1. gaseous ReCl3⁺, quartet, cation of: rhenium trichloride: ωB97X-D3(BJ) zero-point energy 0.110 eV
2. the intermediate in the aqueous cleavage of the Si-O bond of Si(OH)3-OSiH3 (a cluster model of SiO2) by HF2⁻, 4 further explicit waters, etchant at 1 mol/L, associative path; at this point: adduct: ωB97M-V/SMD//B3LYP-D4 Si-O Wiberg bond order (bond to the leaving group) 0.54, intrinsic atomic orbital charge on the central Si 1.90 e, intrinsic atomic orbital charge on the leaving O -1.03 e, Si-F Wiberg bond order (new bond) 0.47